Calculated properties

## anatase (TiO2), Ni substitutional on Ti, charge +2, spin 1, about C2 symmetry, nucleus: Ti with 6 O at 1.81 to 2.16 Å, 2.16 Å from the atom with the most spin, mean of 2 alike
DD-PBE0 on HSE06 geometries results
remark: not checked against measurements; a lower, rearranged state exists
CQ(⁴⁷Ti): 30.6 MHz